We ran r2SCAN on orthorhombic Cd$_{3}$SeTe$_{2}$ [Imm2, #44] and found that its calculated band gap is 1.0 eV.